Computed values

| Compound | Symmetry | Case | Functional | Remark | Result |
|---|---|---|---|---|---|
| orthorhombic Be1 Hg2 Se2 Te1 | Cmc21 | - | optPBE-vdW | doubtful: the gap is so narrow that the bands may be inverted | mh* (harmonic average over directions) 0.255 mₑ |
| tetragonal B1 Cu1 Hg1 S4 Zn1 | I-4 | - | r2SCAN meta-GGA | - | average volume per atom 17.8 Å^3/atom |
| monoclinic Br5 In1 K2 | C2 | - | DFT (PBEsol) | - | electron band mass 0.51 mₑ |
| Cd2Zr3O8 | C2/m | -0.8% uniaxial strain along [001] | r2SCAN meta-GGA | - | ε(0) 18.0 |